Simulation summary

Formula, Space group, System, Theory, Remark, Result, experimental value
RhSnTe, P21/c, at 1 GPa, M05-2X, -, calculated band gap 2.7 eV, -
C14H8Te2, P21/c, -, rVV10, -, formation energy 0.1 eV/atom, -
BaCoO2, P4/nmm, -, rigid-ion Morse (force field), not the ground state, lowest optical phonon at the zone centre (negative if imaginary) 62.97 cm⁻¹, -
Nb2W5, R-3m, under biaxial strain of +1% in the (11-20) plane, GGA-PBEsol, -, volume 16 Å³/atom, -
RuY, P63/mmc, -, r²SCAN, -, density 6.862 g/cm³; mean distance to the nearest neighbour 2.681 Å; lattice constant a 4.711 Å; lattice constant c 4.783 Å; shortest distance from Ru to another atom 2.391 Å, -
Fe6GaGe, P4/mmm, -, r²SCAN, -, density of states within about 0.2 eV of the Fermi level 0.441 states/eV per atom; spin polarisation near the Fermi level 9.76 %; largest spin moment on one atom 2.627 μB, -
Co2Cu2Ni, P-1, "61% unlike-species pairs, P-1 ordering", GGA-PBEsol, -, density of states within about 0.4 eV of the Fermi level 1.028 states/eV per atom; spin polarisation near the Fermi level -64.50 %; shear modulus (Hill average) 89.15 GPa; Young's modulus (Hill average) 233.6 GPa; highest zone-centre vibration of the computed cell 295.3 cm⁻¹; largest spin moment on one atom 1.637 μB, -
C2H4N2NiO4, P21/c, -, PBEsol+SOC, not the ground state, net magnetic moment 0.2 μB/atom, -
Mg2TlSbN4, Pmn21, -, HSE, -, calculated smallest direct gap 1.763 eV, -
Ru4Rh3, I4/mmm, -, GGA-PBEsol, -, density of states within about 0.2 eV of the Fermi level 1.062 states/eV per atom, -
S3SrY2, Immm, -, r²SCAN-L, -, formation energy -2.2 eV/atom, -
CErGaRu2, Cmcm, -, HSE, doubtful, volume 15 Å³/atom, -
La3FeAl2O9, Cmmm, +1.6% uniaxial strain along [010], AM05+U, -, largest spin moment on one atom 4.310 μB, -
Cl6CsIrMg, P312, -, r²SCAN, -, volume 30 Å³/atom, -
L12 Fe3Ge, -, 120° spin structure, GGA-PBEsol, -, net magnetic moment 0.0 μB/atom, "Fe3Ge (cubic L1_2 (ε1), Pm-3m): saturation moment per atom = 1.65 μB (0 K)"
HgMoO4, I41/a, -, HSE06+BSE, -, binding energy of the lowest direct exciton 0.356 eV; refractive index at 589 nm with excitons 2.562, -